r2SCAN meta-GGA gives Sc5Pt6In (Immm, No. 71) a bulk elastic modulus of 148 GPa.